Compound	Symmetry	Case	Method	Remark	net spin magnetic moment per cell [μ_B]	Largest local magnetic moment (spin contribution) [μ_B]
InGa2N3	Pmn21	Pb substituting for In, 1 in 4	BEEF-vdW	doubtful	0.123	0.028